According to PBEsol, Ag2GeSiTe4 in Fmm2 has a density of states within about 0.2 eV of the Fermi level of 0.058 states/eV per atom, a shear modulus (Hill average) of 14.20 GPa, a Young's modulus (Hill average) of 38.04 GPa, a Poisson's ratio (Hill average) of 0.339, a longitudinal speed of sound in a polycrystal of 3.170 km/s and a transverse speed of sound in a polycrystal of 1.564 km/s. According to PBEsol, AlCuPtIr in F-43m has a density of states within about 0.2 eV of the Fermi level of 0.363 states/eV per atom, a mean Fermi velocity of 6.061 10⁵ m/s, a shear modulus (Hill average) of 82.78 GPa, a Young's modulus (Hill average) of 222.4 GPa, an elastic constant C11 of 291.7 GPa and an elastic constant C12 of 209.7 GPa. At the TM level, Pb2PdLaSi in I4mm shows a density of states within about 0.2 eV of the Fermi level of 0.304 states/eV per atom. According to MS0, GaCuY2 in Fm-3m has a density of states within about 0.2 eV of the Fermi level of 0.625 states/eV per atom and a mean Fermi velocity of 3.263 10⁵ m/s. At the PBEsol level, CaBa3 in Fm-3m (on the lattice of Ba3Sr) shows a density of states within about 0.2 eV of the Fermi level of 1.658 states/eV per atom, a Drude plasma energy (mean over directions) of 2.351 eV and a resistivity times mean free path, ρλ (mean over directions) of 25.19 10⁻¹⁶ Ω m². According to LDA, Ta2Ge in I4/mcm (on the lattice of Hf2Ge) has a density of states within about 0.2 eV of the Fermi level of 0.691 states/eV per atom. At the vdW-DF-cx level, ZnSc2 in Cmcm shows a density of states within about 0.2 eV of the Fermi level of 1.005 states/eV per atom. At the r2SCAN level, Ag2CuZr in I-4m2 shows a density of states within about 0.2 eV of the Fermi level of 0.759 states/eV per atom, a mean Fermi velocity of 4.128 10⁵ m/s, a Drude plasma energy (mean over directions) of 4.795 eV, a Drude plasma energy (in the basal plane) of 4.776 eV, a Drude plasma energy (along c) of 4.833 eV and a resistivity times mean free path, ρλ (mean over directions) of 10.21 10⁻¹⁶ Ω m².